{"formula": "CH3CH(CH3)OH(a) → CH3CH(CH2)OH(a) + H(a) on Ru(0001) precovered with 1.3 2,4-dimethylpentadienyl/nm²", "case": "1.59 nm² cell, dmpd: 2,4-dimethylpentadienyl", "xc": "rev-vdW-DF2", "remark": "this method missed its lab check on clean surfaces' barriers; the clean surface's cell may differ in width", "ETS(covered) − ETS(clean), both relative to the gas phase [eV]": 0.23}
{"formula": "the reaction Mo((CH3)3CN)2(N(CH3)2)2* → Mo((CH3)3CN)2(CH3NCH2)(N(CH3)2)* + H* on Mo(110) precovered with 4.6 CN per nm²", "case": "1.75 nm² cell", "xc": "r²SCAN+rVV10//rev-vdW-DF2", "remark": "the same calculation in rev-vdW-DF2 missed its lab check on clean surfaces' barriers; the surface itself rearranges; the layer rearranges into a higher form than its reference, and a lower one may exist; the clean surface's cell may differ in width", "ETS(covered) − ETS(clean), both relative to the gas phase [eV]": 2.85}
{"formula": "reaction Rh(acac)(cod)* + O* → Rh(CH3C(O)CHC(CH2)O)(cod)* + OH* on Rh(111) precovered with 5.1 O per nm²", "case": "1.57 nm² cell, acac: acetylacetonate, cod: 1,5-cyclooctadiene", "xc": "RPBE//rev-vdW-DF2", "remark": "the clean surface's cell may differ in width", "ETS(covered) − ETS(clean), both relative to the gas phase [eV]": 1.34}
{"formula": "loss of one O atom from adsorbed N2O to the Ir(111) surface, leaving N2* and O*, at an oxygen precoverage of 9.7 atoms per nm²", "case": "periodic surface cell of 1.03 square nanometres", "xc": "RPBE//rev-vdW-DF2", "remark": "the layer rearranges into a higher form than its reference, and a lower one may exist; the search may have missed a lower arrangement of the layer; it binds differently on the clean surface", "ETS(covered) − ETS(clean), both relative to the gas phase [eV]": 1.20}
{"formula": "reaction Ta(Cp)* → Ta* + (Cp)* on Si-terminated TaSi2(10-12) precovered with 15.7 Si per nm²", "case": "periodic surface cell of 1.53 square nanometres", "xc": "optB88-vdW//rev-vdW-DF2", "remark": "the same calculation in rev-vdW-DF2 missed its lab check on clean surfaces' barriers; the layer has a lower arrangement that the search missed; the layer is metastable; DFT didn't follow the whole path; the clean surface's value is doubtful", "ETS(covered) − ETS(clean), both relative to the gas phase [eV]": 0.91}
{"formula": "Si3H8* → SiH3SiHSiH3* + H* on CoSi(100) (Co/Si-terminated) with 0.6 nm⁻² of preadsorbed 1,4-diisopropyl-1,4-diazabutadiene", "case": "1.56 nm² cell, iPr-dad: 1,4-diisopropyl-1,4-diazabutadiene", "xc": "rev-vdW-DF2", "remark": "this method missed its lab check on clean surfaces' barriers; the clean surface's value is doubtful; the clean surface's cell may differ in width", "ETS(covered) − ETS(clean), both relative to the gas phase [eV]": -0.04}
{"formula": "splitting of surface-bound AlCl3 into adsorbed AlCl2 and one chlorine adatom on the aluminum-terminated (110) face of Al3Ta precovered with 7.2 bromine atoms per square nanometer", "case": "periodic surface cell of 1.4 square nanometres", "xc": "rev-vdW-DF2", "remark": "this method missed its lab check on clean surfaces' barriers; the layer has a lower arrangement that the search missed; the surface itself rearranges; may include a further rebuilding of the surface; it binds differently on the clean surface", "ETS(covered) − ETS(clean), both relative to the gas phase [eV]": 1.60}
{"formula": "splitting of surface-bound AlH(CH3)2 into adsorbed Al(CH3)2 and one hydrogen adatom on the aluminum-terminated (110) face of Al3Ti precovered with 8.6 bromine atoms per square nanometer", "case": "periodic surface cell of 1.4 square nanometres", "xc": "r²SCAN+rVV10//rev-vdW-DF2", "remark": "the same calculation in rev-vdW-DF2 missed its lab check on clean surfaces' barriers; the layer has a lower arrangement that the search missed; the surface itself rearranges; counts from the reactant's rearranged layer; may include a further rebuilding of the surface; a lower path, on which other bonds change too, may exist; it binds differently on the clean surface", "ETS(covered) − ETS(clean), both relative to the gas phase [eV]": 0.70}
{"formula": "the reaction AlH3(N(CH3)3)* → AlH2(N(CH3)3)* + H* on Al-terminated RuAl(100) precovered with 1.9 chd per nm²", "case": "1.61 nm² cell, chd: 1,3-cyclohexadiene", "xc": "r²SCAN+rVV10//rev-vdW-DF2", "remark": "the same calculation in rev-vdW-DF2 missed its lab check on clean surfaces' barriers; the clean surface's cell may differ in width", "ETS(covered) − ETS(clean), both relative to the gas phase [eV]": -0.33}